DFT results

CsTl3Cl6 (space group P21/c) / r2SCAN+rVV10 / chlorine 3p band centre (filled states only, valence band top at zero) -1.64 eV
TlCaVCl6 (space group P312) / r2SCAN+U+rVV10 / chlorine 3p band centre (filled states only, valence band top at zero) -2.44 eV
RbTbZnTe3 (space group Cmcm) / r2SCAN+rVV10 / tellurium 5s band centre (filled states only, valence band top at zero) -10.56 eV / tellurium 5p occupation number per atom 4.8 / tellurium 5p band centre (filled states only, valence band top at zero) -1.95 eV
Ba3MnU2S9 (space group P-3m1) / r2SCAN+rVV10 / uranium 5f band centre (filled states only, valence band top at zero) -1.07 eV / sulfur 3p occupation number per atom 4.7 / sulfur 3p band centre (filled states only, valence band top at zero) -2.42 eV